Calculated properties

1. Ir(cyclo[C(CH₂)CHCHCHCH])/Ir(111): rev-vdW-DF2 minimum Ir-Ir bond length between adsorbate and surface 2.49 angstrom, closest C(ads)–Ir(surf) contact 2.18 angstrom, largest Ir-C bond length inside the adsorbate 2.24 angstrom, max. C-C bond length (adsorbate) 1.48 angstrom